Simulation summary

GGA-PBE predicts that CsCl-type rhodium aluminide has a density of electronic states g(E) within roughly 0.2 eV on either side of the Fermi level of 0.278 states/eV per atom.
r²SCAN predicts that CoTl2O4 (space group Cmcm) has a highest spin magnetic moment among all atomic sites of 2.660 μ_B.
MACE-MPA-0 (machine-learned potential) gives ZnCdMgSe3 (space group P3m1, No. 156) a mean atomic volume of 27.0 Å^3/atom.
TPSS gives Nb2O4Se (space group C2/m) (at 6 GPa) a density of electronic states g(E) within roughly 0.2 eV on either side of the Fermi level of 0.336 states/eV per atom.
GGA-PBEsol predicts that In2CaSi2 (space group P4mm, No. 99) has a density of electronic states g(E) within roughly 0.2 eV on either side of the Fermi level of 0.170 states/eV per atom, a C11 of 78.71 GPa, a C12 of 38.05 GPa, a C13 of 20.71 GPa, a C33 of 63.20 GPa and a C44 of -9.67 GPa.
r²SCAN gives RuZrWN3 (space group P-6, No. 174) (at the lattice parameters of TaZrRuN3) a density of electronic states g(E) within roughly 0.2 eV on either side of the Fermi level of 0.700 states/eV per atom.
GGA-PBEsol predicts that ZnCd3Se4 (space group P-43m, No. 215) has a mean atomic volume of 26.5 Å^3/atom.
GGA-PBEsol predicts that LaH2F (space group P4/mmm, No. 123) has a hole effective mass (harmonic mean over directions) of 0.645 m_e.
GGA-PBEsol gives MnCdS2 (space group C2/m, No. 12) a highest spin magnetic moment among all atomic sites of 4.113 μ_B.
MACE-MPA-0 (machine-learned potential) gives SrSc2HfO6 (space group R32) (remark: without LO-TO splitting) a highest optical phonon frequency at Γ of 711 1/cm.
GGA-PBEsol predicts that HgRbH3 (space group Pm-3m, No. 221) has a density of electronic states g(E) within roughly 0.2 eV on either side of the Fermi level of 0.125 states/eV per atom.
GW (G₀W₀@PBE) predicts that HfZrO4 (space group Cmmm) (-0.8% uniaxial strain along [001]) has a calculated minimum vertical band gap of 5.239 eV.